Calculated properties

At the ωB97M-V/SMD//B3LYP-D4 level, the aqueous cleavage of the Si-O bond of Si(OH)2F-OSi(OH)3 (a cluster model of SiO2) by F⁻ (2 further explicit waters, etchant at 1 mol/L, associative path) (remark: this method missed its lab check) shows a Gibbs energy barrier at 25 °C (largest rise from the reactants or any minimum reached first) of 63.0 kJ/mol, a log10 of the Eyring rate per bond in s⁻¹ (25 °C, 1 mol/L of etchant) of 1.8 and a log10 of the second-order Eyring rate constant per bond in L mol⁻¹ s⁻¹ (25 °C, dilute limit) of 6.5.
According to DLPNO-CCSD(T)/CBS//B3LYP-D4 plus ωB97M-V/SMD solvation, the aqueous oxidation of the Si-Ge bond of SiH3-GeH3 (a cluster model of SiGe) by ClO⁻ (3 further explicit waters, etchant at 1 mol/L, one-step oxidation) (remark: this method missed its lab check; only the oxidant's O transfer was searched, and its Cl transfer may be much faster; ωB97M-V's barriers for Ge and SiGe are far above those from measured etch rates) has a Gibbs energy barrier at 25 °C (largest rise from the reactants or any minimum reached first) of 59.7 kJ/mol and a log10 of the Eyring rate per bond in s⁻¹ (25 °C, 1 mol/L of etchant) of 2.3.
At the PBE0-D3(BJ)/SMD//B3LYP-D4 level, the aqueous cleavage of the Al-Sb bond of AlCl2(H2O)-SbH2 (a cluster model of AlSb) by HCl (3 further explicit waters, etchant at 1 mol/L, its parts already together, direct path with no adduct) (remark: this method missed its lab check; the metal has fewer neighbors than in many solids, so may react far more easily than its film; the metal may hold too few waters; ωB97M-V's barriers on metals are below measured ones) shows a Gibbs energy barrier at 25 °C (largest rise from the reactants or any minimum reached first) of 58.4 kJ/mol and a log10 of the Eyring rate per bond in s⁻¹ (25 °C, 1 mol/L of preassociated etchant) of 2.6.
At the ωB97M-V/SMD//B3LYP-D4 level, the aqueous cleavage of the Si-O bond of Si(OH)2-O in the ring Si(OH)2O(SiH2O) (a cluster model of strained SiO2) by F⁻ with NH4⁺ (associative mechanism, 3 additional explicit waters, preformed etchant complex at 1 mol/L) (remark: this method missed its lab check) shows a Gibbs energy barrier at 25 °C (largest rise from the reactants or any minimum reached first) of 19.1 kJ/mol and a log10 of the Eyring rate per bond in s⁻¹ (25 °C, 1 mol/L of preassociated etchant) of 9.4.